Simulation summary

Within GGA-PBEsol, a Sb-on-In substitution (Sb_{In}) in CuAu-ordered CuInS2 [P-4m2] (1 in 8) is found to have a substitutional energy of 1.78 eV.
The (110) surface plane of Hf2ZrTaSi2 [Fmm2] (4.5 Å film) was studied in r²SCAN, where its surface energy per unit area equals 2.21 J m⁻².
A (001) film of ZrMnGe (about 14 Å thick (on the ordered crystal's own axes), with Ta for the outermost Zr) was studied in SOGGA, where its magnetic moment per atom equals 0.08 μ_B/atom.
A Cu-on-Al substitution (Cu_{Al}) (6-fold site) in delta-Al3Ni2 (1 in 18) was studied in GGA-PBEsol, where its electronic density of states near the Fermi level (within about 0.4 eV) equals 0.340 states/eV per atom.
Neutral interstitial B (B_{i}) in Zr4Zn3Al [P4/mmm] (32-atom cell) was studied in OFR2, where its electronic density of states near the Fermi level (within about 0.4 eV) equals 0.651 states/eV per atom.
Within HSE, a neutral P-on-As antisite (P_{As}) in GaAl3P2As2 [Cmm2] (32-atom cell, from the pure elements) (remark: doubtful: it includes the strain energy of another functional's geometry) is found to have a formation energy E_f of -0.20 eV.
Cd4ZnS5 [Imm2] was studied in SG4 (remark: doubtful), where its mean clamped-ion dielectric constant equals 6.301 and its n_avg (long-wavelength limit, mean over directions) equals 2.510.
Pb4S3Se [Pmmn] was studied in HSE, where its computed smallest direct gap equals 0.846 eV.
A (11-20) slab of SrAgCu (about 11 Å thick, with Au for the outermost Ag) was studied in HSE, where its E_vac − EF equals 3.03 eV.
A Sb-on-Mo substitution (Sb_{Mo}) in D019 MoIr3 (1 in 6) was studied in r²SCAN+SOC, where its substitutional energy equals 2.11 eV.
Within GGA-PBEsol, a Re-on-Ti substitution (Re_{Ti}) in ramsdellite-type TiO2 (1 in 8) is found to have a substitutional energy of 5.87 eV.
RbAlF2Cl2 [P4/mmm] was studied in HSE03, where its average volume per atom equals 19.3 Å3/atom.
Nb4B2SnGe [P-6m2] was studied in GGA-PBEsol, where its E_f equals -0.53 eV atom⁻¹.
Ti substituting for Ta (6-fold site) in Ta3ZnC2 [P63/mmc] (1 in 24) was studied in LDA (VWN), where its electronic density of states near the Fermi level (within about 0.4 eV) equals 0.396 states/eV per atom.
Within HSEsol, the (10-10) surface plane of CsNiI3 [P6_3/mmc] (20.5 Å film) (remark: not the ground state) is found to have an electron affinity (EA) of 3.15 eV.
Within r²SCAN+D3(BJ), a neutral missing In atom (v_{In}) (site 1 of 4) in ScIn4GaN6 [Cm] (36-atom cell) is found to have a total magnetization of the cell of 3 μB and a largest local spin magnetic moment μ_spin of 0.699 μB.
The (100) surface of Hf2NiZnN [P4/nmm] (8.5 Å film) was studied in r²SCAN, where its avg. NN distance rNN equals 2.315 Å, its height difference between the highest and lowest nuclei in the film equals 7.551 Å and its min. internuclear distance equals 2.058 Å.
Within MACE-MPA-0 (machine-learned potential), La3Pt2NiZnSn2 [Amm2] is found to have a wavenumber of the lowest-lying optical phonon at the Brillouin zone centre (negative if imaginary) of 57.36 1/cm.
Within HSE, the (010) surface plane of InAl2N3 [Imm2] (14.6 Å film) is found to have an ionization potential (IP) of 6.48 eV.
Al3Ga3P5As [P1] was studied in HSE, where its average volume per atom equals 20.9 Å3/atom.
Within DD-PBE0, a neutral Na-on-Sn antisite (Na_{Sn}) in Na10SrSn12 [I-43m] (46-atom cell) is found to have a total magnetization of the cell of 1 μB.
Within GGA-PBEsol, IrRh4 [R-3m] is found to have a c33 of 610.0 GPa, a c44 of 167.8 GPa, a polycrystalline Poisson's ratio ν (Hill average) of 0.251, a polycrystalline longitudinal sound velocity of 6.195 km/s, a transverse sound velocity vt of the polycrystalline aggregate of 3.572 km/s and a Debye temperature derived from elastic moduli of 494.6 K.
Within SevenNet-0 (machine-learned potential), an ultrathin sheet of V2Sn2S5Se3 [Cm] (1 layer) (remark: doubtful: it includes the strain energy of another functional's geometry) is found to have an E_f of -0.57 eV atom⁻¹.
A neutral Al vacancy (next to 4 P) in InAl3P2As2 [P-4m2] (32-atom cell, from the pure elements) was studied in PET-OMat-S (machine-learned potential), where its formation energy E_f equals 4.58 eV.
LaCoGe2 [Cmcm] was studied in SOGGA, where its electronic density of states near the Fermi level (within about 0.2 eV) equals 0.606 states/eV per atom.
Within GGA-PBEsol, Ba4Ir2CuAu [Pm] is found to have a computed energy gap of 0.00 eV.
Within GGA-PBEsol, a K-on-Ba substitution (K_{Ba}) in BaYMnS4 [P2_1/m] (1 in 4) is found to have an electronic density of states near the Fermi level (within about 0.4 eV) of 0.314 states/eV per atom, a spin polarisation of the electronic states near the Fermi level of 94.63 %, a total magnetization of the cell of 15 μB and a largest local spin magnetic moment μ_spin of 3.010 μB.
A neutral Ti vacancy (next to 3 C) in Ti5Al2CN2 [R-3m] (40-atom cell, from the pure elements) was studied in GGA-PBEsol, where its formation energy E_f equals 5.86 eV.
Within GGA-PBEsol, Hf9Ta2NbO3 [P-3m1] is found to have an average volume per atom of 17.0 Å3/atom.
CaZn2Bi2 [P-3m1] was studied in r²SCAN+SOC (remark: doubtful: it includes the strain energy of another functional's geometry), where its E_f equals -0.34 eV atom⁻¹.
Within r²SCAN, TaRu2 [Fd-3m] is found to have a computed energy gap of 0.00 eV.
Pb5SnSe6 [P-3m1] was studied in r²SCAN, where its a equals 4.350 Å and its lattice parameter c equals 21.34 Å.